Crystal, Case, Method, Remark, Result
amorphous HfO2 with 6.7×10¹⁴ OH/cm², "reaction Hf(MeCp)2Me2 → Hf(MeCp)2Me* + Me* (Hf(MeCp)2Me2 = dimethylbis(methylcyclopentadienyl)hafnium), 1.19 nm² cell", r2SCAN+rVV10, not checked against measurements; one patch of a glass that a learned potential made; other bonds change too, adsorbed-product state energy with respect to the isolated reactants (with annealing of the surface) -1.11 eV
TaF5* → TaF4* + F* on the Al-terminated Al3Ta(110) surface, -, rev-vdW-DF2, this method puts whole depositions too far uphill, reaction energy with each species adsorbed separately -0.12 eV
low-density amorphous SiO2, "reaction Si-O + HF → Si-F + H-O of one molecule with one Si-O bond, at one 1.63 Å bond picked for a low product, with the attacked Si bonded to 4 O, and the leaving O to 2 Si at an angle of 160° to the bond", PBE0-D3(BJ) on r2SCAN+rVV10 geometries, the same calculation in r2SCAN+rVV10 missed its lab check on reaction energies; the glass is a bond-switching model, ΔEr with respect to the isolated gas molecule and the empty glass host (exothermic if < 0) -0.79 eV
bare (110) surface of rutile TiO2, "etch step *Ti + *OH + HCl(g) → *Ti-Cl + H2O(g) (HCl turning OH into H2O; once the site has reacted with 1 HCl), 1.15 nm² cell", rev-vdW-DF2//r2SCAN+rVV10, not checked against measurements; sensitive to the slab's thickness, "ΔEr from isolated reactants to desorbed products 0.63 eV; energy of the separated products relative to the separated reactants, at the most favourable site found 0.21 eV; energy of the adsorbed products relative to the separated reactants, before desorption -1.02 eV"
decomposition of adsorbed SiCl2SiCl3 to adsorbed SiCl3 and adsorbed SiCl2 on Co/Si-terminated CoSi(100), -, optB88-vdW//rev-vdW-DF2, not checked against measurements; an adsorbate has partly split, reaction energy with each species adsorbed separately -0.29 eV
"hydroxylated rutile SnO2(110), with 4.7 terminal OH and 4.7 bridging OH per nm²", "etch step *Sn + *OH + HCl(g) → *Sn-Cl + H2O(g) (HCl turning OH into H2O), 1.29 nm² cell", RPBE//r2SCAN+rVV10, not checked against measurements; sensitive to the slab's thickness, "ΔEr from isolated reactants to desorbed products -0.30 eV; energy of the separated products relative to the separated reactants, at the most favourable site found -0.30 eV"
cyclo[C(CHCH)CHCHCHCH]* + * → cyclo[C(CHC)CHCHCHCH]* + H* over Co(0001), -, optB88-vdW//rev-vdW-DF2, not checked against measurements, reaction energy with each species adsorbed separately -0.02 eV
bare Cu(111) slab, "reaction Hf(OtBu)4 → C16H35HfO4* + H* (by C-H scission; Hf(OtBu)4 = tetrakis(tert-butoxo)hafnium), 1.48 nm² cell", r2SCAN+rVV10, not checked against measurements, adsorbed-product state energy with respect to the isolated reactants (with annealing of the surface) -1.03 eV